Cl adsorbed on free-standing single-layer InSe by r²SCAN+rVV10 (remark: not checked against measurements) → ΔH_f(q = 0) vs Cl2 gas -0.10 eV